We ran r2SCAN+rVV10 on the band of the O-H stretch of weakly hydrogen-bonded OH bonded to Si (one mode per cell) at the reacting site after the step O-H* + SiMe2(NMe2)2 → O-SiMe2(NMe2)* + HNMe2 on low-cristobalite SiO2(101) (single-silanol coverage: 4.9 nm⁻²) (cell area 1.6 nm²) (remark: the product may have lower forms) and found that its mean length of the stretching bonds is 0.968 Å, its Cartesian force constant between the bond's two atoms (along the bond) is 47.3 eV/Å² and its hydrogen-bond length from H to O is 2.30 Å.

When h-BN-like GaN with 33.3% In substitution on the cation sublattice, layers constrained to be planar (-3% biaxial strain relative to the wurtzite phase's (0001) plane, one Ga32In16N48 SQS cell) is calculated with DFT (PBEsol) (remark: not checked against measurements), the lattice constant a is 3.200 Å and the lattice constant c is 6.086 Å.

We ran r2SCAN+rVV10 on a C atom (in C5H7O2; bonded to H and 2 C) of reacted acetylacetone (enol) (split into C5H7O2 (on Hf) and H (on O)) on pristine (001) facet of m-HfO2 (surface coverage 0.95 nm⁻²) (remark: the surface is metastable, as it has a lower form; other products may be lower) and found that its bond length C-H is 1.08 Å, its shortest bond length C-C is 1.39 Å, its longest bond length C-C is 1.40 Å and its height above the adsorbate-free surface's top heavy atom is 2.6 Å.

When the reaction Rh(hfac)(CO)2* + O* → Rh(CF3C(O)CC(CF3)O)(CO)2* + OH* on Rh(211) (hfac: hexafluoroacetylacetonate) is calculated with harmonic transition-state theory on rev-vdW-DF2 (remark: this method missed its lab check on barriers), the log10 of the forward rate constant in s⁻¹ (200 °C, per site at unit coverages) is -8.3, the log10 of the forward rate constant in s⁻¹ (300 °C, per site at unit coverages) is -4.9, the log10 of the forward rate constant in s⁻¹ (400 °C, per site at unit coverages) is -2.5 and the log10 of the backward rate constant in s⁻¹ (300 °C, per site at unit coverages) is -7.2.

We ran transition-state theory on RPBE with PBEsol's prefactor on a single Ru adatom at a B step (with a triangular microfacet) of Ru(0001) (remark: the same calculation in r2SCAN+rVV10 missed its lab check on barriers; functionals disagree on its spin) and found that its rate per path of descending the step by a hop (25 °C) is 7100 s⁻¹, its rate per path of descending the step by a hop (100 °C) is 380000 s⁻¹, its rate per path of descending the step by a hop (250 °C) is 3.5e+07 s⁻¹ and its rate per path of descending the step by a hop (400 °C) is 4.2e+08 s⁻¹.

We ran r2SCAN on HSE06 geometries on Al on Sn's site in rutile SnO2 (space group P42/mnm) (charge 0, spin 1/2, about C2v symmetry, nucleus: Sn with 6 O at 2.03 to 2.21 Å, 2.21 Å from the atom with the most spin, mean of 2 alike) (remark: the isotropic part lacks core polarization) and found that its isotropic ¹¹⁹Sn hyperfine coupling a is 126 MHz and its axial ¹¹⁹Sn hyperfine coupling b (A∥ = a + 2b) is 5.94 MHz.

We ran PW6B95-D3(BJ)//ωB97X-D3(BJ) on the product complex of the gas-phase protolysis MoH2Cp2 + N2H4 → MoH2(NH2NH)Cp + CpH (singlet) (remark: not checked against measurements) and found that its enthalpy at 298 K relative to the separated reactants is 99.5 kJ/mol.

When Al(CH3CH(CH2)CH3)I adsorbed on Al-terminated θ-CuAl2(001) is calculated with r2SCAN+rVV10//rev-vdW-DF2 (remark: the same calculation in rev-vdW-DF2 missed its lab check), the formation energy (against Al(s), CH4(g), HI(g) and H2(g)) is 0.58 eV.

We ran PBEsol on rescaled r2SCAN geometries on a freestanding 1.74-nm-thick (110)-oriented thin film of Ag (space group Fm-3m) (12-layer slab) and found that its density of states at the Fermi level is 0.289 states/(eV atom).

We ran HSE06 band edges on the r2SCAN+rVV10 line-up on a wurtzite Al0.67Sc0.33N(0001) capacitor with short-circuited Pt(110) electrodes (sharp-interface monodomain model, 8 cation planes, ordered supercell with zigzag minority-cation chains, Pt (fcc, Fm-3m) strained to the film's in-plane cell) (remark: this method missed its lab check; the electrode is strained by up to 6.5%) and found that its electron barrier (interface that the polarization points away from) is 2.31 eV, its electron barrier (interface that the polarization points toward) is 2.15 eV, its hole barrier (interface that the polarization points away from) is 1.81 eV and its hole barrier (interface that the polarization points toward) is 1.97 eV.

We ran ωB97M-V//PBE0-D3(BJ) in PySCF on the gas-phase reaction MoOF3 → MoF3 + O (remark: not checked against measurements) and found that its reaction enthalpy at 298 K is 566.9 kJ/mol.

When the MnP-type NiSi (110) twin boundary with Co in place of Ni (solute concentration per unit boundary area: 1.47 nm⁻²) is calculated with RPBE (remark: not checked against measurements; the solute's site lies off the boundary plane), the segregation energy from the same sort of site in bulk NiSi (negative if bound) (most stable site) is -0.02 eV.

We ran ωB97X-D3(BJ) on gaseous RuCl2(NH2)⁻ (triplet, anion of: amidodichlororuthenium) and found that its Hirshfeld charge on the Ru atom is 0.18 e, its Hirshfeld charge on each Cl atom is -0.47 e, its Hirshfeld charge on the amido ligand is -0.24 e, its Hirshfeld spin population on the Ru atom is 1.74, its Hirshfeld spin population on each Cl atom is 0.06 and its Hirshfeld spin population on the amido ligand is 0.14.

We ran a collision-limit estimate on PBE0-D3(BJ) on the gas-phase reaction NbO(NEtMe)3 → NbO(NEtMe)2 + NEtMe (remark: not checked against measurements) and found that its log10 of an upper bound on the high-pressure rate constant in s⁻¹ (200 °C) is -16.3, its log10 of an upper bound on the high-pressure rate constant in s⁻¹ (300 °C) is -9.8 and its log10 of an upper bound on the high-pressure rate constant in s⁻¹ (400 °C) is -5.2.

When an added Ga atom in organosilicate glass (SiCOH), methyl-to-silicon ratio 2:3 (ensemble mean over amorphous models, lowest-energy site in each) is calculated with DD-PBE0 on r2SCAN geometries (remark: not checked against measurements; the glass is a bond-switching model), the transition level above valence band (+2/+1) is 2.01 eV and the transition level above valence band (+1/0) is 6.74 eV.

We ran DD-PBE0 + transition-state theory with r2SCAN prefactors on an O vacancy holding one H in amorphous In-Zn oxide (In:Zn = 1:5) (mean over sites) (remark: a learned potential made the glass; not checked against measurements) and found that its log10 of the lowest-barrier hop's rate per second (charge +1, H moves among the metals, at 100 °C) is -3.6, its log10 of the lowest-barrier hop's rate per second (charge +1, H moves among the metals, at 250 °C) is 1.2 and its log10 of the lowest-barrier hop's rate per second (charge +1, H moves among the metals, at 400 °C) is 3.9.